First-principles data

1T-rhodium ditelluride [P3̄m1] | r²SCAN | E_form -0.4 eV atom⁻¹
chalcopyrite BeGeAs₂ | r²SCAN+rVV10 | D_calc 4.91 g/cm3 | ΔE vs. competing phases -66 meV/atom | cohesive energy of the solid 3.76 eV atom⁻¹